{"formula": "V_O–H complex near the m-HfO2(001)/a-SiO2 interface", "case": "at a depth of 5.9 Å in monoclinic HfO2 from interface 1", "xc": "HSE06", "remark": "one site in one model; a metastable level; includes a wider rearrangement of the stack; its depth differs with its charge; this method missed its lab check", "defect level (0/-1) measured from the valence band edge of monoclinic HfO2 [eV]": 5.08}